| Crystal | Symmetry | Case | Theory | Density of states N(E) averaged over approximately EF ± 0.4 eV [states/eV per atom] |
|---|---|---|---|---|
| TaMoN (tantalum molybdenum nitride) | P4/nmm | oxygen substituting for nitrogen, 1 out of 8 | DFT-r2SCAN | 0.276 |